{"formula": "LaAuZn2In", "sg": "I-4m2", "case": "Pb_In center, 1 in 5", "xc": "DFT (PBEsol)", "electronic density of states near the Fermi level (within about 0.4 eV) [states/eV per atom]": 0.607}
{"formula": "La2FeIr3P4", "sg": "P-4m2", "case": "Ru substituting for Fe, 1 in 4", "xc": "optB88-vdW", "electronic density of states near the Fermi level (within about 0.4 eV) [states/eV per atom]": 0.494}
{"formula": "Cu2NiSnO4", "sg": "P2/m", "case": "neutral V_Ni center, 32-atom cell, from the pure elements", "xc": "N12", "remark": "doubtful: it includes the strain energy of another functional's geometry", "formation enthalpy [eV]": 1.35}
{"formula": "Zr3TaC2N2", "sg": "R-3m", "case": "neutral N vacancy, 32-atom cell", "xc": "DFT-LDA", "electronic density of states near the Fermi level (within about 0.4 eV) [states/eV per atom]": 0.298}
{"formula": "TaNb2W4Cr", "sg": "C2/m", "xc": "DFT (PBEsol)", "cell volume per atom [Å³/atom]": 15.8}
{"formula": "Mg3In2Sn3", "sg": "P-1", "case": "Al_In center, 1 in 8", "xc": "r2SCAN meta-GGA", "remark": "doubtful: this method may have relaxed the cell to another structure than the given one", "electronic density of states near the Fermi level (within about 0.4 eV) [states/eV per atom]": 0.367}
{"formula": "(0 1 0)-oriented Pb3SnSe2Te2 surface", "sg": "Cm", "case": "11.0 Å film", "xc": "HSE06 hybrid DFT", "calculated energy band gap [eV]": 0.92}
{"formula": "(11-20)-oriented Mg2CdZnTe4 surface", "sg": "R3m", "case": "11.2 Å film", "xc": "HISS", "VBM depth below vacuum [eV]": 6.26}
{"formula": "ZrAuZn4", "sg": "P6/mmm", "case": "Nb substituting for Zr, 1 in 6", "xc": "BEEF-vdW", "electronic density of states near the Fermi level (within about 0.4 eV) [states/eV per atom]": 0.421}
{"formula": "(11-20)-oriented CsY2TlSe4 surface", "sg": "P-6m2", "case": "4.1 Å film", "xc": "HSEsol", "calculated smallest direct gap [eV]": 3.248}
{"formula": "Ti5Rh3", "sg": "P4/mmm", "case": "Hf substituting for Ti (site 1 of 3), 1 in 20", "xc": "r²SCAN+SOC", "electronic density of states near the Fermi level (within about 0.4 eV) [states/eV per atom]": 0.760}
{"formula": "MgGa", "sg": "P-1", "case": "Sn_Ga center, 1 in 16", "xc": "r2SCAN meta-GGA", "electronic density of states near the Fermi level (within about 0.4 eV) [states/eV per atom]": 0.272}